Computed values

Crystal; Symmetry; System; Method; Compression modulus [GPa]
Ta₃Ru₃AgAl; Pmm2, No. 25; fixed Mo₃Ru₃AgAl cell; PET-MAD-S 1.6 (machine-learned potential); 232